Calculated properties

| crystal | space group | case | functional | remark | principal ⁶⁹Ga hyperfine value (smallest in size) [MHz] | principal ⁶⁹Ga hyperfine value (middle in size) [MHz] | principal ⁶⁹Ga hyperfine value (largest in size) [MHz] |
|---|---|---|---|---|---|---|---|
| wurtzite gallium nitride | P63mc, No. 186 | Sr_Ga center, charge +1, spin 1, about Cs symmetry, nucleus: Ga with 4 N at 1.91 to 1.99 Å, 1.99 Å from the atom with the most spin, mean of 2 alike | hybrid DFT (HSE06) | the isotropic part lacks core polarization | -34.3 | -36.2 | -38.6 |